crystal  system  theory  remark  overall free-energy barrier ΔG‡ (80 °C, largest climb from the reactants or any earlier minimum) [kJ mol⁻¹]  log₁₀(k$_{TST}$/s⁻¹) per bond (80 °C, [preassociated etchant] = 1 M)
rupture of the silicon–silicon bond in a Si(SiH$_{3}$)$_{2}$(OH)-SiH$_{3}$ cluster representing silicon by HF together with acetic acid in aqueous medium  3 extra explicit H2O, [preassociated etchant] = 1 M, associative mechanism  ωB97M-V/SMD//B3LYP-D4  this method missed its lab check; the change with temperature is unreliable  97.6  -1.6